DFT results

Task: estimate the r2SCAN result for RbTlWO4 (C2, no. 5).
Answer: average volume per atom 20.6 Å³ per atom

Task: estimate the r2SCAN+U+rVV10 result for 3R-AgCrO2.
Answer: effective mass of electrons 0.86 m_0

Q: What does PBEsol give for Cu2Sb (I4/mmm)?
A: The phonon-limited resistivity along the most conductive direction at 300 K is 10.45 μΩ-cm, the maximum-to-minimum directional resistivity ratio is 1.34, the electron-phonon resistivity at 77 K in the Ziman approximation is 2.24 μΩ-cm, the phonon-limited (1/ρ)(dρ/dT) at T = 300 K is 0.35 % per K, the Drude scattering time τ at 300 K is 9.1 fs and the unscreened plasma energy ħω_p calculated with the PBEsol functional is 6.88 eV.

Task: estimate the derived from perturbation theory for the dielectric response (r2SCAN) result for Mo4O11Br2 (C2, no. 5).
Answer: largest principal refractive index 2.57 and maximum principal value of the molybdenum Born effective charge tensor 9.95 e

Q: What does r2SCAN+rVV10 give for CaCdSb2 (P21/m, no. 11)?
A: The D_calc is 6.04 g/cm3, the E_coh is 2.91 eV atom⁻¹ and the density of states at the Fermi energy is 0.095 per eV per atom.

Task: estimate the r2SCAN result for ordered Na0.5Li0.5Br (Pmc21, no. 26).
Answer: electronic dielectric constant 2.43, lowest zone-center optical phonon frequency 29 cm^-1, maximum phonon frequency ω_max at Γ (with NAC) 358 cm^-1 and mean polar phonon frequency 167 cm^-1

Task: estimate the r2SCAN+rVV10 result for In2Te2Se (Cc, no. 9).
Answer: average volume per atom 34.0 Å³ per atom

Task: estimate the r2SCAN result for Sc2Ir5P2 (P4/mmm, no. 123).
Answer: net magnetization 0.00 μB/atom

Task: estimate the r2SCAN+rVV10 result for RhTe6Cl3 (R-3c, no. 167).
Answer: largest principal effective mass of holes 0.87 m_0, separation ΔE between the top valence band and the next lower band at the hole band edge 0.00 eV, smallest splitting between the lowest and next conduction bands near the conduction band minimum 0.00 eV, minimum VB1–VB2 splitting over states near the VBM 0.00 eV, magnitude of the exchange splitting of the conduction band edge 0.00 eV and depth of the highest opposite-spin valence state below the valence band maximum 0.00 eV

Q: What does G₀W₀@r2SCAN (with r2SCAN's spin-orbit coupling added) give for K2NbSbO6 (I4/mmm, no. 139)?
A: The smallest direct bandgap in single-shot GW (G₀W₀) with spin–orbit effects is 4.13 eV and the calculated difference between the direct and fundamental band gaps (G0W0+SOC) is 0.05 eV.

Measurements on Mg3P2 (Ia-3) find a band gap of 1.6 eV (approximate value).
Task: estimate the G₀W₀@r2SCAN result for Mg3P2 (R-3c, no. 167).
Answer: G0W0-corrected r2SCAN minimum direct band gap 2.40 eV and G₀W₀/r²SCAN gap difference E_g(direct) − E_g(fundamental) 0.00 eV

Q: What does r2SCAN+rVV10 give for CsKAsP2 (Fmmm, no. 69)?
A: The formation energy per atom is -0.56 eV atom⁻¹.